Calculated properties

| Compound | Symmetry | System | Functional | Result |
|---|---|---|---|---|
| Lu3ScO6 | R-3 | point defect H_i | DFT-HSE06 | (+1/-1) transition level above the valence band 3.68 eV; (+1/-1) transition level below the conduction band 2.27 eV |
| (10-11)-oriented Tl6TeO6 surface | R-3 | outermost layer Tl, subsurface TlO, from the bulk band edges | DFT-HSE06 | ionization energy 5.1 eV |